{"compound": "gas-phase DEA channel GaH₃(py) + e⁻ → H⁻ + GaH₂(py)", "system": "py: pyridine", "method": "PBE0-D3(BJ)//ωB97X-D3(BJ)", "remark": "not checked against measurements", "thermodynamic threshold energy at 0 K [eV]": 2.63}
{"compound": "gas-phase dissociative ionization e⁻ + IMe → C4H5N2⁺ (SMILES C[N+]1=[C-][N]C=C1) + CH3 + 2 e⁻", "system": "parent molecule: 1,3-dimethylimidazol-2-ylidene", "method": "r2SCAN-D4//ωB97X-D3(BJ)", "thermodynamic threshold energy at 0 K [eV]": 11.27}
{"compound": "the gas-phase dissociative electron attachment e⁻ + CBr3I → CBr3⁻ + I", "method": "ωB97M-V//ωB97X-D3(BJ)", "remark": "not checked against measurements", "thermodynamic threshold energy at 0 K [eV]": -0.68}
{"compound": "the gas-phase dissociative electron attachment e⁻ + AcOtBu → tBu⁻ + OAc", "system": "parent molecule: tert-butyl acetate", "method": "PBE0-D3(BJ)//ωB97X-D3(BJ)", "remark": "not checked against measurements", "thermodynamic threshold energy at 0 K [eV]": 3.68}
{"compound": "gas-phase ion-pair formation e⁻ + TiMe4 → TiMe3⁺ + CH3⁻ + e⁻", "method": "ωB97M-V//ωB97X-D3(BJ)", "remark": "not checked against measurements", "thermodynamic threshold energy at 0 K [eV]": 9.54}
{"compound": "dissociative electron capture by gaseous MoH₂F₂ to give MoH₂F + F⁻", "method": "ωB97M-V//ωB97X-D3(BJ)", "remark": "not checked against measurements; a ground state's spin is unsure", "thermodynamic threshold energy at 0 K [eV]": 2.03}
{"compound": "electron-impact fragmentation of HfClBr₃ gas into the cation HfBr₃⁺ and the atomic anion Cl⁻", "method": "CCSD(T)//ωB97X-D3(BJ)", "remark": "not checked against measurements", "thermodynamic threshold energy at 0 K [eV]": 9.27}
{"compound": "dissociative electron capture by gaseous TiF₂(OH) to give TiF(OH) + F⁻", "method": "ωB97M-V//ωB97X-D3(BJ)", "remark": "not checked against measurements", "thermodynamic threshold energy at 0 K [eV]": 2.99}
{"compound": "the gas-phase dissociative ionization e⁻ + WOCl2 → WCl2⁺ + O + 2 e⁻", "method": "PBE0-D3(BJ)//ωB97X-D3(BJ)", "remark": "not checked against measurements; a ground state's spin is unsure", "thermodynamic threshold energy at 0 K [eV]": 15.51}
{"compound": "gas-phase dissociative electron attachment e⁻ + TaCl4(NEt2) → TaCl4 + NEt2⁻", "method": "PBE0-D3(BJ)//ωB97X-D3(BJ)", "remark": "not checked against measurements", "thermodynamic threshold energy at 0 K [eV]": 2.64}
{"compound": "electron-impact fragmentation of CrO₂(OH) gas into the cation CrO(OH)⁺ and the atomic anion O⁻", "method": "ωB97M-V//ωB97X-D3(BJ)", "remark": "not checked against measurements; unsure, as CCSD(T) disagrees; the double hybrid and the other functionals disagree", "thermodynamic threshold energy at 0 K [eV]": 11.65}
{"compound": "gas-phase ion-pair formation e⁻ + IrCp(N2) → IrCp⁻ + N2⁺ + e⁻", "method": "r2SCAN-D4//ωB97X-D3(BJ)", "remark": "not checked against measurements", "thermodynamic threshold energy at 0 K [eV]": 16.21}
{"compound": "dissociative electron attachment to gas-phase MnOCl yielding MnO⁻ + Cl", "method": "ωB97M-V//ωB97X-D3(BJ)", "remark": "not checked against measurements; spin-contaminated", "thermodynamic threshold energy at 0 K [eV]": 2.39}
{"compound": "the gas-phase ion-pair formation e⁻ + CrO → Cr⁺ + O⁻ + e⁻", "method": "r2SCAN-D4//ωB97X-D3(BJ)", "remark": "not checked against measurements", "thermodynamic threshold energy at 0 K [eV]": 10.55}
{"compound": "electron-impact fragmentation of SiH₃(NH₂) gas into the cation SiH₂(NH₂)⁺ and the atomic anion H⁻", "method": "PBE0-D3(BJ)//ωB97X-D3(BJ)", "remark": "not checked against measurements", "thermodynamic threshold energy at 0 K [eV]": 9.84}
{"compound": "gas-phase dissociative ionization e⁻ + Si(CH2Ph)F3 → SiF3 + CH2Ph⁺ + 2 e⁻", "method": "r2SCAN-D4//ωB97X-D3(BJ)", "remark": "not checked against measurements", "thermodynamic threshold energy at 0 K [eV]": 10.76}
{"compound": "electron-induced heterolytic cleavage CH₃CF₃ → CF₃CH₂⁺ + H⁻ with isomerization of the cation in the gas phase", "system": "parent molecule: 1,1,1-trifluoroethane", "method": "B2GP-PLYP-D3(BJ)//ωB97X-D3(BJ)", "remark": "not checked against measurements", "thermodynamic threshold energy at 0 K [eV]": 12.89}
{"compound": "gas-phase dissociative electron attachment e⁻ + RuCp(allyl) → Ru(allyl) + Cp⁻", "method": "ωB97M-V//ωB97X-D3(BJ)", "remark": "not checked against measurements", "thermodynamic threshold energy at 0 K [eV]": 2.55}
{"compound": "gas-phase ion-pair formation e⁻ + GeH2(py) → GeH(py)⁺ + H⁻ + e⁻", "system": "py: pyridine", "method": "CCSD(T)//ωB97X-D3(BJ)", "remark": "not checked against measurements", "thermodynamic threshold energy at 0 K [eV]": 8.04}
{"compound": "dissociative electron attachment to gas-phase CH₂BrI yielding CH₂I⁻ + Br", "method": "PBE0-D3(BJ)//ωB97X-D3(BJ)", "remark": "not checked against measurements", "thermodynamic threshold energy at 0 K [eV]": 1.74}
{"compound": "dissociative electron attachment to gas-phase WOCl₄(C₂H₄) yielding WCl₄(C₂H₄)⁻ + O", "method": "r2SCAN-D4//ωB97X-D3(BJ)", "remark": "not checked against measurements", "thermodynamic threshold energy at 0 K [eV]": 2.85}
{"compound": "gas-phase dissociative ionization e⁻ + SiMe3(NHSiMe3) → SiMe3 + NHSiMe3⁺ (rearranged) + 2 e⁻", "method": "ωB97M-V//ωB97X-D3(BJ)", "remark": "not checked against measurements", "thermodynamic threshold energy at 0 K [eV]": 10.63}
{"compound": "gas-phase ion-pair formation e⁻ + FeCp(SiH3)(CO) → FeCp(SiH3)⁻ + CO⁺ + e⁻", "method": "ωB97M-V//ωB97X-D3(BJ)", "remark": "not checked against measurements", "thermodynamic threshold energy at 0 K [eV]": 13.69}
{"compound": "gas-phase ion-pair formation e⁻ + SH(OEt) → SH⁻ + OEt⁺ (rearranged) + e⁻", "method": "B2GP-PLYP-D3(BJ)//ωB97X-D3(BJ)", "remark": "not checked against measurements", "thermodynamic threshold energy at 0 K [eV]": 6.58}